AlMnGe, (100)-cut slab, about 10 Å thick, with Fe for the outermost Mn | PBE+rVV10L | magnetization M: 0.69 μB/atom
Mn3Si (Fm-3m), (110) surface plane, 6.0 Å film | DFT-r2SCAN | magnetization M: 1.92 μB/atom
β-Co | DFT-r2SCAN | magnetization M: 1.81 μB/atom [expt.: saturation moment per atom = 1.7 μB (fcc, bulk phase value)]
Sn2FeMnLa2 (P-4m2) | DFT-PBE | magnetization M: 1.02 μB/atom